DFT results

1. transition state for the gas-phase silylation reaction BBr3 + Si2Cl6 → BBr2SiCl3 + SiBrCl3, singlet-state reaction: ωB97X-D3(BJ) r(Si–Br) for the bond being formed 2.76 angstrom, BO_Mayer(Si–Br) of the forming bond 0.30